{"compound": "(010) SnHf2Sc surface", "space_group": "No. 63", "method": "r2SCAN", "surface formation energy [J/m2]": 1.25}
{"compound": "(110) SnIn2ZnAs4 surface", "space_group": "No. 121", "method": "r2SCAN", "surface formation energy [J/m2]": 0.62}
{"compound": "BiCuP2Se6", "space_group": "R-3", "method": "HSE06 with spin-orbit coupling", "ΔEg (smallest vertical gap minus band gap, HSE06 with SOC) [eV]": 0.19, "HSE06 energy gap without minus with spin-orbit interaction [eV]": 0.32}
{"compound": "Zn2Th2Te", "space_group": "No. 166", "method": "r2SCAN+rVV10", "total magnetic moment per atom [μB/atom]": 0.00}
{"compound": "Nb4Ni3", "space_group": "P6/mmm", "method": "r2SCAN", "B0 [GPa]": 205}
{"compound": "(331) ordered InSb0.75As0.25 surface", "space_group": "No. 215", "method": "r2SCAN+rVV10", "surface formation energy [J/m2]": 0.67}
{"compound": "Cr3Tl2Te6", "space_group": "No. 12", "method": "r2SCAN", "B0 [GPa]": 32}
{"compound": "Sc2InAl", "space_group": "Fm-3m", "system": "(310) surface", "method": "r2SCAN", "work function φ [eV]": 3.64}
{"compound": "Cu2MgSnS4", "space_group": "P-42m", "method": "HSE06", "calculated E_gap [eV]": 1.17, "experiment": "Cu2MgSnS4 (I-42m): band gap 1.6 eV"}
{"compound": "(120) MoNbC surface", "space_group": "No. 43", "method": "r2SCAN", "surface formation energy [J/m2]": 2.79}
{"compound": "GaNdSb2", "space_group": "No. 122", "system": "temperature: 300", "method": "Boltzmann equation in PBEsol", "remark": "without scattering by electrons; metallic, and in good metals electrons carry most of the heat; the lattice part leaves out scattering by electrons, so may be too high", "PBEsol-BTE ⟨κ_lat⟩ at room temperature [W m⁻¹ K⁻¹]": 2.92, "smallest eigenvalue of κ_lat (PBEsol, phonon BTE, T = 300 K) [W m⁻¹ K⁻¹]": 1.41, "κL,max/κL,min at room temperature from the PBEsol phonon BTE": 2.61}
{"compound": "(112) CoNbSi surface", "space_group": "No. 62", "system": "nonmagnetic calculation", "method": "r2SCAN", "surface formation energy [J/m2]": 2.70}
{"compound": "Mg2ZnTe3", "space_group": "Cmc21", "method": "HSE06", "calculated Eg^dir [eV]": 3.02}
{"compound": "indium germanate", "space_group": "No. 227", "method": "r2SCAN", "formation energy [eV atom⁻¹]": -1.84}
{"compound": "half-Heusler RuVSb", "system": "compare: mixture", "method": "PBEsol against the same mixture relaxed again", "PBEsol energy relative to the mixture of competing phases [meV per atom]": 81}
{"compound": "TiNiF6", "space_group": "No. 148", "method": "r2SCAN", "frequency of the highest optical mode at q = 0 neglecting LO–TO splitting [cm^-1]": 649}
{"compound": "(021) GaAg2Te3 surface", "space_group": "No. 9", "method": "r2SCAN+rVV10", "surface formation energy [J/m2]": 0.40}
{"compound": "CaIn2F8", "space_group": "C2/m", "method": "the Bethe-Salpeter equation for an X-ray absorption spectrum (on r2SCAN's bands)", "remark": "at one of F's 3 sites", "σ_abs at the first F K-edge XAS peak (BSE) [Mb]": 1.07}
{"compound": "(131) CuHf2Ge4 surface", "space_group": "No. 63", "method": "r2SCAN", "work function φ [eV]": 4.38}
{"compound": "BeLiRbTe2", "space_group": "No. 119", "method": "r2SCAN+rVV10", "theoretical density [g/cm³]": 4.39, "energy relative to competing phases [meV per atom]": 26, "cohesive energy per atom [eV atom⁻¹]": 3.18}
{"compound": "GaAcO3", "space_group": "No. 221", "method": "HSE06", "formation energy [eV atom⁻¹]": -2.78}
{"compound": "Ga4Na", "space_group": "No. 139", "method": "r2SCAN", "B0 [GPa]": 52}
{"compound": "InI7", "space_group": "No. 2", "method": "HSE06", "calculated E_gap [eV]": 1.59}
{"compound": "GaKPH", "space_group": "No. 156", "method": "HSE06", "mean atomic volume [A^3/atom]": 20.2}